Simulation summary

HISS run on C on O's site with added H near the interface of amorphous SiO₂ on amorphous InGaZnO₄ (model 2), 1.9 Å into the a-InGaZnO₄ from interface 1 (remark: one site in one model; one charge is only metastable; the passivant doesn't stay bonded at the defect; includes a wider rearrangement of the stack; an unsure charge correction; its depth differs with its charge; the same calculation in HSE06 missed its lab check) finished: E_t − E_v (+5/+4), a-InGaZnO₄ = 5.41 eV
r2SCAN with HSE06 band edges run on Pb2ZrTiO6 (space group R3m), interstitial Pt (remark: a lower state may be missing; a charge may not be stable) finished: zero-phonon line for electron capture in charge state +3 = 2.74 eV, reorganisation energy λ for electron capture by a centre of charge +3 = 0.56 eV, avg. phonon energy (e⁻ capture at q = +3) = 44 meV, classical electron capture barrier ΔE_b (initial charge +3) = 2.09 eV, spectral width of the emission at room temperature (e⁻ capture, initial q = +3) = 0.45 eV
PBEsol ΔSCF on r2SCAN+rVV10 geometries run on adsorbate-free wurtzite-type ZnO(10-10), C atom (in C2H5; bonded to 3 H and C) of the adsorbed product of the step ZnEt2 → ZnEt* + Et*, θ = 0.75 nm⁻² (remark: its lab check passed, but had no case like this; the product may have lower forms) finished: BE(C 1s) relative to E_vac of the surface prior to adsorption (single-line experimental calibration) = 289.37 eV
ωB97M-V/C-PCM//B3LYP-D4 run on the aqueous oxidation of the Si-P bond of SiH2(OH)-PH2 (a cluster model of phosphorus-doped silicon) by H2O2 with HCl, 3 further explicit waters, etchant at 1 mol/L, its parts already together, multistep oxidation (remark: this method missed its lab check) finished: free energy of activation ΔG_act (25 °C, max. rise from reactants or any prior minimum) = 98.6 kJ/mol, base-10 logarithm of the per-bond Eyring rate in s⁻¹ at 25 °C and a pre-associated etchant concentration of 1 mol L⁻¹ = -4.5